ZnSiO3 (space group Pnma) | r2SCAN+D3(BJ) | formation enthalpy -2.3 eV/atom; vs observed: ZnSiO3 (phase not stated): formation enthalpy = -294.6 kcal/mol (298 K)
Mo1 Rh4 (space group I4/m) | HSE06 hybrid DFT (remark: doubtful: it includes the strain energy of another functional's geometry) | formation enthalpy -0.2 eV/atom
Pd6AuSb2 (space group C2/m) | mBEEF (remark: doubtful: it includes the strain energy of another functional's geometry) | formation enthalpy -0.4 eV/atom
As1 Cu2 Sb1 Sr2 (space group Imma) | DFT (PBEsol) | formation enthalpy -0.7 eV/atom
LaVO4 (space group P21/c) | r2SCAN meta-GGA | formation enthalpy -3.3 eV/atom
Ga4 In1 N6 Y1 (space group Cm) | PET-OMat-S (machine-learned potential) | formation enthalpy -0.6 eV/atom
Au10 Hf1 Ti1 Zn8 (space group I4/mmm) | DFT (PBEsol) | formation enthalpy -0.3 eV/atom
Ga2 Hf1 Zn2 (space group Cmcm) | DFT (PBEsol) | formation enthalpy -0.3 eV/atom
C1 Mo1 N5 Nb1 W4 (space group Pm) | PET-MAD-S 1.6 (machine-learned potential) | formation enthalpy -0.4 eV/atom
Ge1 Pb1 Sr1 (space group Pnma) | HSE06 hybrid DFT (remark: doubtful: it includes the strain energy of another functional's geometry) | formation enthalpy -0.4 eV/atom
Cu1 Ni3 O14 V4 (space group P1) | r2SCAN meta-GGA | formation enthalpy -2.0 eV/atom
Cd4 S3 Te3 Zn2 (space group Cm) | r2SCAN meta-GGA | formation enthalpy -0.6 eV/atom